First-principles data

* hydroxylated rutile SnO2(110), with 4.7 terminal OH and 4.7 bridging OH per nm², reaction OH* + MeSO3H → O3SMe* + H2O (surface group's replacement), 1.29 nm² cell: transition-state theory on HSE06-D3(BJ)//r2SCAN+rVV10 (remark: not checked against measurements; sensitive to the slab's thickness) log₁₀ of the rate of crossing the barrier from the gas, per free site, in s⁻¹, at p = 1 Torr and T = 200 °C 3.8, log₁₀ of the rate of crossing the barrier from the gas, per free site, in s⁻¹, at p = 1 Torr and T = 300 °C 3.1, log₁₀ of the rate of crossing the barrier from the gas, per free site, in s⁻¹, at p = 1 Torr and T = 400 °C 2.6, log10 of the rate coefficient in s⁻¹ for the barrier crossing out of an intermediate at 100 °C 3.2, log10 of the rate coefficient in s⁻¹ for the barrier crossing out of an intermediate at 200 °C 5.2, log10 of the rate coefficient in s⁻¹ for the barrier crossing out of an intermediate at 300 °C 6.5
* cyclo[CCHCHCHCH] adsorbed on N/Ti-terminated TiN(100): optB88-vdW//rev-vdW-DF2 (remark: the same calculation in rev-vdW-DF2 missed its lab check) energy of formation from CH4(g) and H2(g) 6.02 eV
* rhombohedral GeTe, Sr dopant on a Ge site (Sr_Ge), chemical potentials referenced to the elemental phases: r2SCAN+rVV10 with HSE06 band edges (remark: not checked against measurements) midgap formation energy -3.05 eV, q minimizing the formation energy E_f(q) at EF = Eg/2 above the VBM 0.00 e
* InGaZnO4 (P2/m, No. 10), Cr dopant on a Ga site (Cr_Ga), Ga and Zn ordered in rows, charge +2, spin 1/2, about Cs symmetry, nucleus: In with 6 O at 2.14 to 2.40 Å, 3.61 Å from the atom with the most spin: r2SCAN on HSE06 geometries (remark: the isotropic part lacks core polarization) isotropic part of the ¹¹⁵In hyperfine interaction 14.2 MHz, ¹¹⁵In dipolar hyperfine coupling T (A∥ = A_iso + 2T) 0.28 MHz
* Ti vacancy in a stack of orthorhombic Hf0.5Zr0.5O2 between TiN(111) electrodes, in the outermost electrode layer at interface 1, site coordinated by 3 N, 1 O and 1 Zr, areal density 6.3×10¹³ cm⁻²: DFT-r2SCAN (remark: one site in one model; the defect moves or rebonds away from this site; includes another atom's leaving its site) shortest O-Zr distance across the vacancy 2.35 Å
* SiHCl3 adsorbed on bare α-Al2O3(0001), coverage 0.73 per nm², intact: r2SCAN+rVV10 (remark: at best metastable, as a reacted form is lower in r2SCAN+rVV10; a bond of the surface opens) deformation energy of the surface 2.12 eV, deformation energy of the adsorbate 3.35 eV, interaction energy of the deformed adsorbate and surface -6.86 eV, nonlocal dispersion component of E_ads -0.37 eV, ΔZPE of adsorption 0.05 eV, top harmonic vibrational wavenumber of the adsorbate 1653 cm-1
* Zr2Ni2In (P4/mbm), r2SCAN structure: r2SCAN+SOC Sharvin conductance per unit area through the (001) plane 0.731 ×10¹⁵ S/m², Sharvin conductance per unit area through the (100) plane 0.317 ×10¹⁵ S/m², Sharvin conductance per unit area through the (110) plane 0.298 ×10¹⁵ S/m², Sharvin conductance per unit area through the (101) plane 0.677 ×10¹⁵ S/m², Sharvin conductance per unit area through the (111) plane 0.638 ×10¹⁵ S/m²
* V_O defect in amorphous In-Ga-Zn oxide, In/Ga/Zn = 4/2/3, 168-atom cell, configuration 2: DD-PBE0 (remark: a learned potential made the glass; not checked against measurements) (+2/0) charge transition level below the conduction band minimum, between the most stable site of each charge state 0.24 eV